Simulation summary

- reaction Ir(acac)(CO)2(g) + 3 (CH3)2NNH2(g) → Ir(s) + 3 CH3NCH2(g) + 3 HCN(g) + 4 CO(g) + 13/2 H2(g), acac: acetylacetonate: ωB97M-V with measured sublimation enthalpies (remark: this method missed its lab check) reaction enthalpy at 298 K 6.93 eV
- the reaction RuCl4(g) + 2 SiH4(g) → Ru(s) + 2 SiCl2(g) + 4 H2(g): CCSD(T) with measured sublimation enthalpies reaction enthalpy at 298 K -2.99 eV
- the reaction Rh(EtCp)(CO)2(g) + 7 O2(g) → Rh(s) + 7 CO2(g) + 2 CO(g) + 9/2 H2(g): ωB97M-V with measured sublimation enthalpies (remark: this method missed its lab check) reaction enthalpy at 298 K -28.22 eV
- reaction MoF5(g) + 5/2 H2(g) → Mo(s) + 5 HF(g): CCSD(T) with measured sublimation enthalpies reaction enthalpy at 298 K -1.10 eV
- reaction MoBr4(gas) + 2 Si2H6(gas) ⟶ MoSi2(solid) + 2 SiBr2(gas) + 6 H2(gas): CCSD(T) with measured sublimation enthalpies and rev-vdW-DF2's formation energy of the solid reaction enthalpy at 298 K -2.50 eV
- reaction 2 Ru(acac)3(g) + 15 H2(g) + 3 SiH4(g) → Ru2Si3(s) + 15 C2H4(g) + 12 H2O(g), acac: acetylacetonate: ωB97M-V with measured sublimation enthalpies and rev-vdW-DF2's formation energy of the solid (remark: this method missed its lab check) reaction enthalpy at 298 K -3.67 eV
- the reaction Ti(CH3)Cl3(g) + 7/2 SiH4(g) → TiSi2(s) + 3/2 SiCl2(g) + 13/2 H2(g) + CH4(g): ωB97M-V with measured sublimation enthalpies and rev-vdW-DF2's formation energy of the solid (remark: this method missed its lab check) reaction enthalpy at 298 K -0.12 eV